rev-vdW-DF2 predicts that Al(CH3CH(CH2)CH3)2(CH3CH(CH3)O) adsorbed on Al-terminated γ-TiAl(110) (remark: some starts fell apart, so it may be short-lived) has a Al-O bond length within the adsorbate of 1.90 Å and a C-O bond length within the adsorbate of 1.47 Å.